Computed values

silver zinc iodide (Ag2ZnI4) (space group #31), Ga-on-Zn substitution (Ga(Zn)), 1/4 substitution
functional: PBEsol
total spin magnetic moment of the cell: 1 Bohr magnetons
largest on-site spin moment: 0.258 Bohr magnetons

Sc3ZnN2 (space group P63/mmc), Co substituting for Zn, 1 in 8
functional: PBEsol
substitutional energy: 1.24 eV

TiTaGe (space group I4/mmm), neutral Ti vacancy, 30-atom cell
functional: HSE06
density of states within about 0.4 eV of the Fermi energy: 0.508 states/eV per atom

palladium selenide (Pd2Se3), neutral Se on the Pd site (Se(Pd)) in a sheet, 20-atom supercell
functional: r²SCAN
thickness between the outermost atoms: 4.002 Å
average outward breathing displacement of the defect's nearest neighbours: 0.174 Å
largest displacement of a host atom: 0.227 Å

titanium ruthenium phosphide (TiRuP) (space group #157), S-on-P substitution (S(P)) (next to 6 Ru and 3 Ti), 1/9 substitution
functional: PBEsol
substitutional energy: 0.91 eV

CrWCN (space group #156), (11-20) surface plane, 7.0 Å thick film
functional: HSE06
remark: doubtful: it includes the strain energy of another functional's geometry
γ_surf: 3.06 J/m²

tin zirconium niobium sulfide (SnZrNb2S8) (space group #156), neutral vacancy on the Nb sublattice (V(Nb)) (site 1 of 2), 48-atom supercell
functional: HLE17
density of states within about 0.4 eV of the Fermi energy: 0.305 states/eV per atom

Al3B2P5 (space group #160), Ga-on-Al substitution (Ga(Al)) (site 2 of 3), 1/9 substitution
functional: SCAN+rVV10
remark: doubtful: it includes the strain energy of another functional's geometry
substitutional energy: 0.42 eV

intermetallic BaCaZn2Sn2 (space group #12)
functional: vdW-DF3-opt1
mean atomic volume: 26.3 Å³/atom

Fe5Ni6Ge, (001) film, about 10 Å thick (on the ordered crystal's own axes)
functional: LDA
electron work function: 4.63 eV

intermetallic Mg2HfGa5 (space group #139), (100) surface plane, 4.0 Å thick film
functional: r²SCAN
γ_surf: 1.03 J/m²

Ce4TeSe3F4 (space group #107)
functional: SevenNet-0 (machine-learned potential)
ΔHf: -2.69 eV/atom

γ-GaSe (space group R3m), Ru substituting for Se (site 2 of 2), 1 in 14
functional: r²SCAN+rVV10
total spin magnetic moment of the cell: 2 Bohr magnetons
largest on-site spin moment: 1.685 Bohr magnetons

lanthanum iridium germanide (LaIrGe) (space group #194), (11-20) surface plane, 8.5 Å thick film
functional: r²SCAN
electron work function: 3.75 eV

intermetallic MoWRh6Al4 (space group #139)
functional: r²SCAN+SOC
ΔHf: -0.80 eV/atom

lead telluride (Pb8Te) (space group #139), (001) surface plane, 10.0 Å thick film
functional: HSEsol
remark: doubtful: it includes the strain energy of another functional's geometry
γ_surf: 0.35 J/m²